First-principles data

| Crystal | System | Method | Restoring force on the GeF group at t = 165.71 fs [eV/Å] | Restoring force on the GeF group at t = 208.21 fs [eV/Å] |
|---|---|---|---|---|
| pristine Ge(100) in the p(2×2) buckled-dimer reconstruction after an uptake of 4.7 F atoms nm⁻² | recoil ejection of GeF from the surface, GeF group with 3 Ge–Ge bonds to the solid and its Ge at 1.64 Å below the outermost atom, launched as a whole with 6.046 eV along the outward normal, 1.28 nm² surface cell, T = 0 K, single trajectory | r2SCAN molecular dynamics | 0.50 | 0.25 |